crystal, space group, method, remark, energy of mixing from BaSrRuO4 and BaSrMoO4 in the I4mm structure [meV/atom]
orthorhombic Ba2Sr2MoRuO8, "Amm2, No. 38", r²SCAN, doubtful: it includes the strain energy of another functional's geometry, -85.01